Relaxed structures from a DFT study of the aqueous cleavage of the Si-O bond of Si(OH)3-OGa(OH)2(H2O) (a cluster model of a silicate of Ga) by water (helped by H3PO4); 3 further explicit waters

They can include metastable forms and fragments. Learned potentials proposed many of the starting structures.

An intermediate (1 Ga, 18 H, 15 O, 1 P and 1 Si atoms, singlet), relaxed in B3LYP-D4 in a continuum of water:
36
pbc="F F F"
O -2.465 2.51 -0.82
Ga -1.686 1.192 0.14
O -0.642 1.93 1.567
O -3.008 0.14 1.036
O -0.618 -0.043 -0.765
Si 0.481 0.258 -2.312
O 1.406 0.657 -3.714
O -0.735 1.333 -2.73
O 0.462 -1.363 -2.633
O 1.262 3.13 0.283
O 0.314 -1.722 1.162
P 1.302 -0.93 1.991
O 0.706 0.159 2.842
O 2.084 -1.983 2.901
O 2.445 -0.363 1.046
O -0.265 -3.39 -0.9
O 1.662 0.813 -1.202
O -2.193 -2.027 1.979
H -2.074 2.436 -1.711
H -0.138 1.227 2.12
H -2.695 -0.765 1.479
H -3.574 0.613 1.67
H 2.043 -0.02 -3.98
H -0.556 1.782 -3.569
H 0.108 -2.021 -1.992
H 1.423 2.363 -0.316
H 0.946 3.844 -0.293
H 0.36 -4.114 -1.059
H 0.085 2.503 1.148
H 2.636 -1.586 3.597
H 0.053 -2.948 -0.081
H -0.274 -0.724 -0.131
H 2.483 1.046 -1.662
H 2.12 0.091 0.211
H -1.223 -1.977 1.75
H -2.235 -2.052 2.948

An intermediate (1 Ga, 18 H, 15 O, 1 P and 1 Si atoms, singlet), relaxed in B3LYP-D4 in a continuum of water:
36
pbc="F F F"
O 3.371 -1.429 0.962
Ga 1.769 -0.687 0.35
O 0.66 -1.05 2.021
O -1.853 -1.66 1.286
O 0.192 0.196 -0.477
Si -0.861 0.015 -1.945
O -1.809 -0.117 -3.386
O 0.521 0.331 -2.863
O -1.139 -1.588 -1.437
O 2.678 -0.266 -1.461
O 0.003 2.442 1.091
P -0.982 1.986 2.146
O -1.616 3.245 2.91
O -2.217 1.296 1.396
O -0.461 1.075 3.214
O -1.836 1.208 -1.237
O 1.053 -2.485 -0.35
O 2.295 1.19 1.018
H 3.216 -1.957 1.758
H -0.231 -1.424 1.764
H -1.719 -1.706 0.315
H 0.396 -0.229 2.526
H -2.751 -0.303 -3.262
H 0.391 0.279 -3.821
H -1.644 -2.123 -2.068
H 1.968 -0.046 -2.131
H -2.145 -0.741 1.438
H 3.209 -0.99 -1.828
H -1.974 3.933 2.322
H -2.143 1.313 0.394
H -2.564 1.522 -1.793
H 0.083 1.081 -0.06
H 1.659 -2.925 -0.968
H 0.193 -2.331 -0.838
H 2.786 1.159 1.855
H 1.502 1.789 1.16

An intermediate (1 Ga, 18 H, 15 O, 1 P and 1 Si atoms, singlet), relaxed in B3LYP-D4 in a continuum of water:
36
pbc="F F F"
O 0 -0.511 2.055
Ga -0.341 1.106 0.883
O -0.686 2.619 -0.473
O -0.501 2.264 2.368
O -0.188 -0.069 -0.71
Si -1.19 -0.47 -2.183
O -2.07 -0.92 -3.606
O -1.049 1.166 -2.609
O -2.434 -0.863 -1.103
O -2.346 0.707 0.929
O 1.77 -2.938 -1.107
P 2.505 -1.981 -0.067
O 1.938 -2.123 1.315
O 3.983 -2.594 0.004
O 2.517 -0.581 -0.646
O 0.013 -1.592 -2.566
O 1.68 1.468 0.701
O 0.419 0.809 4.38
H 0.746 -1.121 1.761
H -0.87 2.209 -1.371
H -0.26 0.69 5.061
H -1.447 3.179 -0.253
H -2.89 -0.437 -3.776
H -1.483 1.423 -3.436
H -3.257 -1.155 -1.521
H -2.634 0.328 1.775
H -2.545 0.026 0.214
H -0.147 -2.048 -3.405
H 0.2 -0.228 2.985
H 4.466 -2.572 -0.84
H 1.086 -2.462 -1.668
H 0.769 -0.23 -0.871
H 2.095 1.582 1.572
H 2.158 0.703 0.248
H 0.057 1.501 3.754
H -0.066 3.114 2.205

An intermediate (1 Ga, 18 H, 15 O, 1 P and 1 Si atoms, singlet), relaxed in B3LYP-D4 in a continuum of water:
36
pbc="F F F"
O -0.101 0.014 3.739
Ga -0.344 1.558 0.461
O -1.967 1.783 -0.821
O -0.902 2.966 1.546
O 0.406 0.151 -0.787
Si 0.101 -0.176 -2.405
O 0.615 1.394 -2.882
O -1.486 0.072 -2.86
O 1.172 -1.063 -3.299
O 0.774 2.813 -0.698
O -0.571 -2.348 0.74
P 0.83 -2.407 1.366
O 0.843 -2.346 2.875
O 1.389 -3.854 0.888
O 1.729 -1.332 0.716
O -0.505 -1.978 -1.792
O 1.273 1.125 1.654
O -1.436 0.106 1.374
H -0.288 0.059 4.688
H -1.978 1.236 -1.648
H -1.73 2.75 1.999
H -1.203 -0.823 1.071
H 0.296 1.731 -3.73
H -2.09 2.706 -1.1
H 1.773 -0.528 -3.839
H 0.774 2.435 -1.63
H 0.418 3.715 -0.75
H -0.023 -2.722 -2.186
H 0.26 -0.898 3.551
H 2.27 -4.06 1.242
H -0.563 -2.154 -0.778
H 0.971 -0.537 -0.234
H 0.933 0.983 2.57
H 1.633 0.226 1.406
H -1.204 0.106 2.336
H -2.067 -0.7 -2.784
